{"compound": "3C-SiC", "space_group": "F-43m", "system": "Cu on Si's site, 3C polytype, charge -1, spin 1, about C3v symmetry, nucleus: C with 3 Si at 1.84 to 1.86 Å and 1 Cu at 2.02 Å, 2.02 Å from the atom with the most spin, mean of 3 alike", "method": "r2SCAN on HSE06 geometries", "remark": "in a test radical the isotropic part was over 25% off the all-electron value", "¹³C Fermi contact term a [MHz]": 35.5, "¹³C anisotropic hyperfine parameter b (A∥ = a + 2b) [MHz]": 14.2}
{"compound": "cubic carbon (C)", "space_group": "No. 227", "system": "Zn_C, charge +1, spin 3/2, about Td symmetry, nucleus: C with 3 C at 1.50 Å and 1 Zn at 1.82 Å, with the most spin, mean of 4 alike", "method": "HSE06 hybrid DFT", "¹³C Fermi contact term a [MHz]": 17.8, "¹³C anisotropic hyperfine parameter b (A∥ = a + 2b) [MHz]": 15.9, "net unpaired spin inside the atomic Voronoi polyhedron [electrons]": 0.393, "site-projected net spin of s character (PAW sphere) [electrons]": 0.016, "net p-electron spin within the atom's projector augmented-wave sphere [electrons]": 0.263}